First-principles data

silanol-terminated SiO2(101) in the α-cristobalite structure, αOH = 4.9 OH/nm² (single silanols only), reaction OH* + aniline → NHPh* + H2O (surface group's replacement), 1.63 nm² cell by transition-state theory on rev-vdW-DF2//r2SCAN+rVV10 (remark: not checked against measurements) -> base-10 logarithm of the rate constant (s⁻¹) at 300 °C, with the adsorbed state as the initial state -3.1, base-10 logarithm of the rate constant (s⁻¹) at 400 °C, with the adsorbed state as the initial state -0.8
Si(001)-(2×1) with all other surface sites capped by Cl, reaction Cl* + H* → HCl(g) (recombinative desorption) at the two atoms of one dimer (Si-Cl and Si-H), 2.36 nm² cell by transition-state theory on HSE06-D3(BJ)//r2SCAN+rVV10 with a ωB97M-V cluster correction (remark: r2SCAN+rVV10 missed its lab check on barriers; the products lie above the transition state; the saddle may be that of another motion) -> lg(k/s⁻¹) at 400 °C -5.2, lg(k/s⁻¹) at 600 °C -0.8, lg(k/s⁻¹) at 800 °C 2.0, lg(k/s⁻¹) at 1000 °C 3.9